formula; case; functional; remark; scatter (1σ) of the core-level In 3d binding-energy shift (over 12 sites where that is In) [eV]
a-In-Ga-O (cation ratio In:Ga = 1:1); "nearest metal to an H on metal at an O vacancy holding one H (charge -1; with two electrons trapped on metals)"; r²SCAN ΔSCF; "not checked against measurements; a learned potential made the glass; most sites may ionize in a larger cell; some sites aren't minima in HSE06; most sites are probably less stable than at charge +1"; 0.24